Calculated properties

Within r²SCAN+D3(BJ)-ATM+SOC, Ag2Te3 in R-3m is found to have an E_f of 0.01 eV/atom.
CaMgO2 in Pmmn was studied in MS0 (remark: doubtful: it includes the strain energy of another functional's geometry), where its E_f equals -2.92 eV/atom.
Within GW (G0W0 from r²SCAN), ordered GeSe0.5Te0.5 in Cm (under biaxial strain of +3% in the (001) plane) is found to have a calculated bandgap energy of 0.53 eV.
MnPd4Cu3Ni in Fmm2 was studied in DFT-HSE06, where its total magnetic moment per atom equals 0.63 μB/atom.
Within PET-OMat-S (machine-learned potential), C3Ge3Si2 in R3m is found to have an E_f of 0.97 eV/atom.
Y3AlO6 in R3 was studied in AM05 (remark: doubtful: it includes the strain energy of another functional's geometry), where its E_f equals -3.37 eV/atom.
RuGa2 in Fddd (+1% biaxial strain in the (001) plane, other dimensions held) was studied in B3PW91, where its calculated bandgap energy equals 0.99 eV. In the lab, unstrained RuGa2 (Fddd) shows an optical gap of 0.85 eV (298 K).
Within PET-MAD-S 1.6 (machine-learned potential), ordered In0.4Ga0.6N in R3m (uniaxial [11-20] strain of +0.5%) is found to have an elastic strain energy of 0.197 meV per atom and a uniaxial stress σ (positive in tension) of 1.006 GPa.
CsMg3CdBi3 in Pmm2 was studied in MACE-MPA-0 (machine-learned potential), where its volume equals 34.8 A^3/atom.
Within DFT-r2SCAN, Y2Ir6Al in C2/m is found to have a D(E) averaged from about 0.2 eV below to about 0.2 eV above E_F of 0.677 states/eV per atom.
AlGeTaO6 in P42nm was studied in revPBE0, where its calculated minimum direct band gap equals 4.512 eV.
SnPd2Cu in P4/mmm was studied in DFT-HSE06, where its Θ_D (elastic) equals 281.6 K.
Fe6GaGe in P4/mmm was studied in GAM, where its E_f equals -0.19 eV/atom.
Within DFT-r2SCAN, Hg2CaGe in Fm-3m is found to have a crystal density of 9.215 g/cm3, a mean nearest-neighbour distance of 3.110 Å, an a of 7.182 Å and an average distance from the Hg site to its 8 nearest neighbors of 3.110 Å.
Within DFT-HSE06, Y6IrO12 in R-3 (uniaxial [0001] strain of +1.5%) is found to have a max. atomic spin moment m_s of 1.757 Bohr magnetons.
Within DFT-r2SCAN, Hf4TiNbN6 in P3m1 (shear strain of +5.4% between the [0001] and [1-100] directions) is found to have a mean nearest-neighbour distance of 2.160 Å, a shortest center-to-vertex distance in the Nb coordination polyhedron of 2.196 Å and a largest Nb–ligand distance in the first coordination shell of 2.295 Å.
Within rVV10, CH4N2Te in P21212 (at 0.5 GPa) is found to have a volume of 13.1 A^3/atom.
ErPt3 in Pm-3m was studied in DFT-HSE06, where its total magnetic moment per atom equals 0.79 μB/atom.
BaAl2ZrO6 in P4/mmm (at 10 GPa) was studied in LAK, where its calculated bandgap energy equals 2.20 eV.
TaNb3O8F4 in Pmm2 was studied in evGW0@r²SCAN, where its calculated bandgap energy equals 3.81 eV.
Within SCAN+rVV10, Fe2Te in C2/m is found to have a total magnetic moment per atom of 1.76 μB/atom.
POBr3 in Aem2 was studied in r²SCAN+D3(BJ), where its E_f equals -1.00 eV/atom. Experiment gives POBr3 (Pnma) a formation enthalpy of -458 kJ/mol (298 K).
HfCoNiSi2 in Cccm was studied in DFT-PBEsol, where its E_f equals -0.83 eV/atom.
Within DFT-HSE06, Fr2ZnCdAs2 in P-6m2 (under biaxial strain of +1% in the (0001) plane) is found to have an elastic strain energy of 2.064 meV per atom and an average in-plane stress (σ_xx + σ_yy)/2 (tensile > 0) of 0.926 GPa.